Formula, Symmetry, System, Theory, Calculated bandgap [eV], measured
Li(H2SeO3)(HSeO3), #7, -, HSE06 hybrid DFT, 6.00, "optical gap = 4.9 eV (single crystal, 293 K, optical absorption edge)"
Li2ZrF6, #162, -, HSE06 hybrid DFT, 9.15, -
zincochromite (ZnCr2O4), -, using the r2SCAN+U-optimized structure, PBE0, 5.37, -
chalcopyrite TlCuSe2, -, -, r2SCAN+rVV10, 0.00, -